Simulation summary

LaGa2Al2 [I4/mmm]; DFT (r2SCAN); rms displacement of La along c at 298 K: 0.089 Å; root-mean-square displacement of lanthanum perpendicular to the c axis at 298 K: 0.084 Å; rms displacement of Ga along c at 298 K: 0.095 Å; root-mean-square displacement of gallium perpendicular to the c axis at 298 K: 0.092 Å; rms displacement of Al along c at 298 K: 0.095 Å; root-mean-square displacement of aluminum perpendicular to the c axis at 298 K: 0.099 Å
Sr3CaS4 [Cmmm]; r²SCAN+rVV10; rms displacement of S along the a axis at 298 K: 0.090 Å; u$_{rms}$(S) along b at 298 K: 0.091 Å; rms displacement of S along c at 298 K: 0.090 Å
LaNi$_2$In [Pmma]; DFT (r2SCAN); rms displacement of In along the a axis at 298 K: 0.099 Å; u$_{rms}$(In) along b at 298 K: 0.092 Å; rms displacement of In along c at 298 K: 0.101 Å
β-CsBiS$_2$; r²SCAN+rVV10; rms displacement of Cs along the a axis at 298 K: 0.175 Å; u$_{rms}$(Cs) along b at 298 K: 0.155 Å; rms displacement of Cs along c at 298 K: 0.190 Å; rms displacement of Bi along the a axis at 298 K: 0.149 Å; u$_{rms}$(Bi) along b at 298 K: 0.144 Å; rms displacement of Bi along c at 298 K: 0.144 Å